Simulation summary

[HSE06 hybrid DFT] IrZrSb [P-42m, No. 111]: E_f = -0.88 eV/atom
[r2SCAN+D3(BJ)] ordered Ge0.5Si0.5O2 [P-42_1m, No. 113] (remark: doubtful: it includes the strain energy of another functional's geometry): E_f = -2.42 eV/atom
[rMS-RPBEl] In5Ag [P4/mmm, No. 123] (remark: doubtful: it includes the strain energy of another functional's geometry): E_f = 0.00 eV/atom
[DFT (PBEsol)] W5NbCN5 [Pm, No. 6]: E_f = -0.48 eV/atom
[SOGGA] PbZrO4 [I4_1/a, No. 88] (remark: doubtful: it includes the strain energy of another functional's geometry): E_f = -2.16 eV/atom
[r2SCAN meta-GGA] Sc5FeZn4 [P4/mmm]: E_f = -0.31 eV/atom
[BEEF-vdW] CuAu6 [I4/mmm, No. 139] (remark: doubtful: it includes the strain energy of another functional's geometry): E_f = 0.01 eV/atom
[r2SCAN+SOC] Ta4HfC5 [I4/m, No. 87]: E_f = -0.83 eV/atom
[DFT (PBEsol)] PdMnNb2 [P4/mmm, No. 123]: E_f = -0.18 eV/atom
[HSE06+D3(BJ)] Cu2Te [Cmcm, No. 63] (remark: doubtful: it includes the strain energy of another functional's geometry): E_f = 0.05 eV/atom [experiment: Cu2Te (phase not stated): formation enthalpy = -41.8 kJ/mol (298.15 K)]
[HSE06 hybrid DFT] GaRu4Y5 [P4/mmm, No. 123] (remark: doubtful: it includes the strain energy of another functional's geometry): E_f = -0.50 eV/atom
[DFT (PBEsol)] Ta3CaBa4O12 [Im-3m, No. 229]: E_f = -3.07 eV/atom
[r2SCAN meta-GGA] Sn3Ge4S3Te4 [Cm, No. 8]: E_f = -0.17 eV/atom
[DFT (PBEsol)] RaLi2GeTe2Se2 [Fmm2, No. 42]: E_f = -0.96 eV/atom
[MACE-MPA-0 (machine-learned potential)] Cu6Se3SCl4 [R3, No. 146]: E_f = -0.26 eV/atom
[r2SCAN meta-GGA] BaSrYTaO6 [I-4]: E_f = -3.50 eV/atom
[optB86b-vdW] Zn2Au2Pd5 [C2/m, No. 12] (remark: doubtful: it includes the strain energy of another functional's geometry): E_f = -0.29 eV/atom
[MACE-MPA-0 (machine-learned potential)] ZrHf3P3O [Imma, No. 74]: E_f = -1.48 eV/atom
[DFT-LDA] Ga2Au5PdSr2 [P4mm, No. 99] (remark: doubtful: it includes the strain energy of another functional's geometry): E_f = -0.56 eV/atom
[r2SCAN meta-GGA] InYI6 [C2, No. 5] (remark: doubtful: it includes the strain energy of another functional's geometry): E_f = -1.31 eV/atom
[PET-OMat-S (machine-learned potential)] NbZr3Hf2N6 [P4mm, No. 99]: E_f = -1.68 eV/atom
[PET-OMat-S (machine-learned potential)] TaPtS2Se2 [Cm] (remark: doubtful: it includes the strain energy of another functional's geometry): E_f = -0.59 eV/atom
[AM05] InVO3 [R3c, No. 161] (remark: doubtful: it includes the strain energy of another functional's geometry): E_f = -1.86 eV/atom
[r2SCAN+D3(BJ)] SiSbSe3 [R-3]: E_f = -0.38 eV/atom